Calculated properties

Q: What does r2SCAN+rVV10 give for the reaction Ga-O + HBr → Ga-Br + H-O of one molecule with one Ga-O bond in InGaZnO4 glass (at one 2 Å bond picked for a low transition state, with the attacked Ga bonded to 5 O, and the leaving O to 2 Ga and 2 In at angles of 93°, 100° and 121° to the bond, in the product) (remark: a learned potential made the glass; other bonds change too; the molecule falls apart with no barrier; the attacked bond doesn't fully break)?
A: The net Bader charge of the gallium atom under attack is 1.93 e, the Bader charge on the leaving O atom is -1.31 e, the atoms-in-molecules (AIM) net charge of the molecule's bromine is -0.60 e and the atoms-in-molecules (AIM) net charge of the transferred hydrogen is 0.61 e.